Computed values

formula, space group, case, theory, remark, result
Ba2MgSO6, Fm-3m, -, DFT-PBEsol, -, "ν_VRH 0.265; speed of sound (longitudinal, polycrystalline) 6.301 km s⁻¹; transverse sound velocity vt of the polycrystalline aggregate 3.563 km s⁻¹; ΘD (elastic) 519.2 K"
Si3Ta2C2N3, R3m, external pressure of 16 GPa, DFT-PBEsol, -, DOS within ~0.2 eV of EF 0.185 states/eV per atom
KLaTe4, P4/nbm, -, DFT (r2SCAN), -, "elastic stiffness c13 10.96 GPa; elastic stiffness c33 32.11 GPa; elastic stiffness c44 11.16 GPa; ν_VRH 0.245; speed of sound (longitudinal, polycrystalline) 2.990 km s⁻¹; transverse sound velocity vt of the polycrystalline aggregate 1.739 km s⁻¹"
Fe6N, P-31m, -, SevenNet-l3i5 (machine-learned potential), -, arithmetic mean of the Voigt and Reuss shear moduli 61.04 GPa; VRH-averaged elastic modulus E 164.6 GPa; elastic stiffness c11 257.0 GPa; elastic stiffness c12 136.2 GPa; elastic stiffness c13 131.3 GPa; elastic stiffness c33 317.0 GPa
MnRhGa, Pnma, -, DFT-PBEsol, not the ground state, "speed of sound (longitudinal, polycrystalline) 4.966 km s⁻¹; transverse sound velocity vt of the polycrystalline aggregate 2.582 km s⁻¹; ΘD (elastic) 363.3 K"
UAu2Sn, R-3m, "uniaxially strained by +2.25% along [1-100], zero transverse strain", DFT-PBEsol, -, DOS within ~0.4 eV of EF 1.750 states/eV per atom; largest atomic spin magnetic moment 2.081 Bohr magnetons; E(ε) − E(0) 5.228 meV atom⁻¹; uniaxial stress (tension positive) 3.161 GPa
Al2SnSe, I-42d, -, TM, -, formation enthalpy -0.13 eV atom⁻¹
Sc2In3AlN6, P3m1, "+3.6% biaxial strain in (0001), no Poisson relaxation", DD-r2SCANH, -, "theoretical direct gap Eg,dir 2.223 eV"
alpha-Zn3P2, P42/nmc, at 20 GPa, DFT (r2SCAN), -, harmonic mean of the directional hole effective masses 0.252 m_e
Mg6ZnAl, Cmmm, ordered Cmmm structure, DFT-PBEsol, -, formation enthalpy 0.00 eV atom⁻¹
CaAl2Sb, P4/mmm, keeping the CaIn2Sb lattice, hybrid DFT (HSE06), -, DOS within ~0.2 eV of EF 0.426 states/eV per atom
KSnS2, R-3m, -, DFT (r2SCAN), -, formation enthalpy -0.83 eV atom⁻¹